Simulation summary

crystal & space group & case & method & theoretical VBM–CBM gap [eV] \\
\hline
SrNiO3 & P63mc & (10-10) surface, 9.3 Å film & SOGGA & 1.13 \\
WNb$_{2}$ZrN$_{4}$ & P3m1 & - & DFT-HSE06 & 0.00 \\
IrLaCa$_{2}$(110) slab & Pnma & 8.9 Å film & HSE12s & 0.00 \\
HgBi2 & P-3m1 & (10-10) surface, 3.9 Å film & HISS+SOC & 0.00 \\
Bi$_{2}$Pd$_{5}$Sr & Immm & - & optB86b-vdW & 0.00 \\
PdZr$_{2}$Ge$_{2}$(100) slab & P4/mbm & 13.2 Å film & DFT-r2SCAN & 0.00 \\
Co$_{4}$IrRu(010) slab & Amm2 & 5.2 Å film & DFT-HSE06 & 0.00 \\
NiLaSb(11$\bar{2}$0) slab & P6$_{3}$/mmc & 4.4 Å film & DFT-PBEsol & 0.15 \\
Al$_{2}$In$_{2}$AsSb$_{3}$(010) slab & P1 & 8.8 Å film & optPBE-vdW & 0.89 \\
ZnCo$_{2}$Ge(110) slab & P4/mmm & 6.0 Å film & HISS & 0.00 \\
Ba2SrWO6 & C2/m & (010) surface, 9.0 Å film & DFT-PBEsol & 2.49 \\
C$_{2}$Sn$_{5}$Pb & Pmm2 & - & OFR2 & 0.00 \\